{"formula": "rock salt LiF", "xc": "AFQMC on the volume (against r2SCAN+rVV10)", "correction by AFQMC to the volume [%]": 2.3}
{"formula": "silver gold selenide AgAuSe", "sg": "Pnma", "xc": "r2SCAN+rVV10", "bulk modulus [GPa]": 50}